rhodium atom replacing aluminum at the Σ3 [1-10](111) symmetric tilt grain boundary in RhAl of CsCl type, most stable site, one antisite atom per 0.61 nm² by r²SCAN => distance from the Rh antisite atom to the nearest Al atom 2.25 Å, d_min(Rh-Rh) from the antisite atom 2.63 Å, Rh-antisite magnetic moment (Hirshfeld) 0.00 μ_B, volume of the Voronoi cell centered on the antisite Rh atom 14.4 Å3